{"compound": "Gd₃GaO₆", "space_group": "Cmc2₁, no. 36", "method": "r²SCAN", "minimum optical phonon frequency at q = 0 [cm^-1]": 71}
{"compound": "Nd₆OsO₁₂", "space_group": "R3̄, no. 148", "method": "r²SCAN", "minimum optical phonon frequency at q = 0 [cm^-1]": 86}